With r²SCAN, we obtain for orthorhombic Tc2TiN4 in Pnnm a volumetric mass density of 6.82 g/cm3, an energy above the lowest-energy combination of other phases of 139 meV/atom, an E_coh per atom of 5.71 eV per atom and an electronic density of states at the Fermi level N(EF) of 0.51 per eV per atom.
With r²SCAN+rVV10, we obtain for SrSnN2 in R-3m a shear modulus G of 83 GPa and an elastic modulus (E) of 209 GPa.
With HSE06, we obtain for monoclinic CdPbTlBr5 in P21/c a calculated direct gap Eg^dir of 3.09 eV.
With r²SCAN+rVV10, we obtain for tetragonal Ac2C2N in I41/amd a volume per atom of 20 Å³/atom.
Calculations on monoclinic CrMn11Se12 in C2/m with HSE06 yield a largest local moment of 4.46 μB, a saturation magnetisation μ_0M_s of 0.02 T and a magnetic energy difference ΔE = E_other − EFM (lowest-energy other order) of -112 meV per magnetic atom.
Calculations on tetragonal V16PbAg8Ca3O48 in P422 with r²SCANh yield an E_form of -2.3 eV per atom.
With r²SCAN, we obtain for monoclinic Ni16Ge15Bi in Pm a compression modulus of 140 GPa.
With r²SCAN, we obtain for monoclinic AgF3 in P21/c an E_form of -1.1 eV per atom.
With r²SCAN+rVV10, we obtain for triclinic WNH3O3 in P1 a calculated direct gap Eg^dir of 2.50 eV.
Calculations on rhombohedral TaSc4C3SBr in R3m with r²SCAN yield a volumetric mass density of 5.71 g/cm3, an energy above the lowest-energy combination of other phases of 23 meV/atom, an E_coh per atom of 6.37 eV per atom and an electronic density of states at the Fermi level N(EF) of 0.31 per eV per atom.
With HSE06, we obtain for tetragonal Si35C37 in P-42m an E_form of -0.2 eV per atom.
Calculations on the (12-32) surface plane of rhombohedral In6Cu7AcO14 in R-3 with r²SCAN yield an E_surf of 0.7 J m-2.
With r²SCAN, we obtain for the (010) surface plane of triclinic Ti2ON2 in P1 an E_surf of 1.4 J m-2.
Calculations on orthorhombic FeLaB4 in Pbam with r²SCAN yield an E_form of -0.4 eV per atom.
Calculations on CuMg31Ti7NbN32 in P1 with r²SCANh yield a calculated band gap of 2.1 eV.
Calculations on orthorhombic NbCd2SbO7 in Ima2 with HSE06 yield a calculated band gap of 3.6 eV.
Calculations on trigonal Hf8PdC4Br8 in P3m1 with PBEsol yield a shear modulus G of 23 GPa and an elastic modulus (E) of 60 GPa.
With r²SCAN+rVV10, we obtain for the (230) surface plane of monoclinic Al5LiSb4Te2 in C2 (remark: may be polar) an E_surf of 0.7 J m-2.
Calculations on orthorhombic PdO2 in Pnnm with r²SCAN+rVV10 yield a compression modulus of 96 GPa.
Calculations on rhombohedral In3Mg20Nd6 in R-3m with r²SCAN (remark: 4f moments left out) yield a net spin moment of 0.0 μB/atom.
Calculations on tetragonal SnIn2CdP4 in I-4 with r²SCAN+rVV10 yield a volumetric mass density of 4.79 g/cm3, an energy above the lowest-energy combination of other phases of 7 meV/atom and an E_coh per atom of 3.29 eV per atom.
Calculations on cubic PtI2 in Im-3m (without spin polarization) with r²SCAN+rVV10 yield a volume per atom of 36 Å³/atom.
With r²SCAN+rVV10, we obtain for monoclinic Ca4TeS3 in C2/m a volumetric mass density of 3.19 g/cm3, an energy above the lowest-energy combination of other phases of 50 meV/atom and an E_coh per atom of 4.87 eV per atom.
Calculations on cubic Nd3SbTe3 in P213 with PBEsol (remark: 4f moments left out) yield a net spin moment of 0.0 μB/atom.